Simulation summary

According to a mean-field microkinetic model on r2SCAN+rVV10//rev-vdW-DF2 (worse than guessing on published processes), thermal ALD of Ru on Ru(0001) from Ru3(CO)12, then CH3OH (doses: 10 Pa for 2 s then 100 Pa for 10 s, with 5 s purges) (remark: this model missed its lab check; the model has no sink for the precursor's carbon, so any that stays limits growth; unlimited, CVD-like growth from an endless supply of gas, with solid C favoured) has a net GPC (Ru, 200 °C) of 85 atoms/nm², a net GPC (Ru, 300 °C) of 17000 atoms/nm² and a net GPC (Ru, 400 °C) of 220000 atoms/nm².
According to a mean-field microkinetic model on optB88-vdW//rev-vdW-DF2 (worse than guessing on published processes), thermal ALD of RuSi on Ru/Si-terminated CsCl-type RuSi(110) from Ru(EtCp)2, then SiH3CH3 (doses: 10 Pa for 2 s then 100 Pa for 10 s, with 5 s purges) (remark: this model missed its lab check; growth from the precursor alone may be false; the model has no sink for the precursor's carbon, so any that stays limits growth; no growth of RuSi, with solid SiC favoured; that may be false, as this functional puts deposition too far uphill) has a net GPC (Ru, 200 °C) of 0.00 atoms/nm², a net GPC (Si, 200 °C) of 0.00 atoms/nm², a net GPC (Ru, 400 °C) of 0.00 atoms/nm² and a net GPC (Si, 400 °C) of 0.00 atoms/nm².